{"compound": "wurtzite GaN", "space_group": "P63mc", "system": "vacancy of Ga next to a vacancy of N, charge -1, spin 1/2, about C1 symmetry, nucleus: Ga with 4 N at 1.93 to 1.95 Å, 1.93 Å from the atom with the most spin", "method": "r2SCAN on HSE06 geometries", "quadrupole coupling eQVzz/h of ⁶⁹Ga [MHz]": -9.48, "net spin on the atom (in its Voronoi cell) [electrons]": -0.004}